Simulation summary

B20 AlPt, Al-site Pb (Pb_Al), 1 in every 16 substituted
functional: PET-OMAD-S (machine-learned potential)
substitution energy E_sub: 3.1 eV

B4P3N (Cm)
functional: LDA
directionally averaged hole effective mass (harmonic mean): 0.356 m0
polycrystalline shear modulus in the Voigt-Reuss-Hill approximation: 168.9 GPa
E_VRH: 394.9 GPa
maximum zone-centre vibrational frequency of the computational cell: 919.8 cm⁻¹
alloy formation enthalpy from the P63mc parent compounds BN and BP: 361.7 meV per atom
Hill-averaged Poisson ratio: 0.169

Al3PN2 (Cmc21)
functional: PBE
static relative permittivity: 12

PtBaP (P213), P-site As (As_P), 1 in every 16 substituted
functional: r2SCAN
substitution energy E_sub: 0.2 eV

C15 HfZn2 (Fd-3m), neutral Zn-on-Hf antisite, 24-atom cell
functional: PBEsol
density of electronic states g(E) within roughly 0.4 eV on either side of the Fermi level: 0.709 states/eV per atom

Co2RhRu2 (R3m), (11-20)-oriented surface, 5.2 Å thick film
functional: r2SCAN
remark: doubtful
vacuum work function: 4.4 eV

FePtPd2Ni2 (C2), (100) surface, 6.5 Å film
functional: PBEsol
vacuum work function: 5.3 eV

ordered GaP0.5As0.5 (C2/m), (0 0 1)-oriented surface, 6.7 Å thick film
functional: LDA
remark: doubtful: it includes the strain energy of another functional's geometry
surface formation energy: 0.8 J/m²

rutile-type ruthenia, Ru-site Ir (Ir_Ru), 1 in every 8 substituted
functional: SevenNet-0 (machine-learned potential)
substitution energy E_sub: 0.6 eV

hafnium(IV) oxide (P42/nmc), (1 0 0)-oriented surface, 5.3 Å thick film
functional: HSE06@PBE
computed band gap: 4.2 eV
observed: bulk HfO2 (phase not stated): band gap 5.65 eV (300 K)

In2GaAlN4 (P3m1), (11-20) surface, 6.7 Å film
functional: PET-OMat-S (machine-learned potential)
surface formation energy: 1.3 J/m²

Ni2Pt (Immm), (1 0 0)-oriented surface, 4.0 Å thick film
functional: MEAM (force field)
surface formation energy: 2.0 J/m²

zinc-blende Sn0.5Ge0.5
functional: PBEsol
mean atomic volume: 29 Å^3/atom

AgTaO3 (R-3c)
functional: SevenNet-l3i5 (machine-learned potential)
formation energy from the elements: -2.0 eV per atom

GeSi3C3Sn (P3m1)
functional: PBEsol
formation energy from the elements: 0.4 eV per atom

TaWN2 (Pmm2), Cl substituting for N (next to 4 Ta and 2 W), 1 in 16
functional: PBEsol
length of lattice vector a: 2.905 Å
unit-cell edge length b: 2.911 Å
c-axis length: 5.036 Å
mean dopant–neighbour distance over the 6 closest atoms: 2.349 Å
volume change per atom: 2.754 %

rutile GeO2 (P42/mnm), neutral Ge vacancy, 48-atom cell
functional: PBEsol
remark: doubtful: the moment doesn't fit the electron count, so bands are partly filled on this k-mesh
computed widest band gap in the vicinity of the Fermi level: 1.606 eV
computed occupied-unoccupied gap: 0.000 eV
observed: undoped GeO2 (rutile, P42/mnm): band gap 4.6 eV

chalcopyrite zinc germanium diarsenide, As-site P (P_As), 1 in every 16 substituted
functional: PBE
length of lattice vector a: 5.743 Å
c-axis length: 11.30 Å
mean dopant–neighbour distance over the 4 closest atoms: 2.398 Å
volume change per atom: -0.940 %

SrBaTe2O6 (Pm)
functional: PBEsol
maximum zone-centre vibrational frequency of the computational cell: 728.4 cm⁻¹
polycrystalline shear modulus in the Voigt-Reuss-Hill approximation: 18.20 GPa
E_VRH: 48.83 GPa
Hill-averaged Poisson ratio: 0.342
aggregate compressional wave velocity VP: 3.688 km/s
transverse sound velocity vt of the polycrystalline aggregate: 1.808 km/s

AlTaO4 (P2/c), (001) surface, 7.4 Å film
functional: PBE
computed band gap: 3.0 eV

SrAgCoAs2 (P4/nmm)
functional: revPBE
computed band gap: 0.0 eV

wurtzite boron nitride, (11-20)-oriented surface, 5.1 Å thick film
functional: HSE06@PBE
computed band gap: 5.4 eV
observed: bulk BN (phase not stated): band gap 6.4 eV (300 K, indirect)

cubic perovskite lead metastannate (Pm-3m), neutral Sn vacancy (V_Sn), periodic cell with 40 atoms
functional: PBEsol
mean outward relaxation of the nearest neighbours around the defect: 0.033 Å
maximum host-atom displacement Δr_max: 0.440 Å

AlTi2Si2Ge (C2)
functional: SCAN
remark: doubtful: it includes the strain energy of another functional's geometry
alloy formation enthalpy from the Fdd2 parent compounds TiSiGe and TiAlSi: -11.64 meV per atom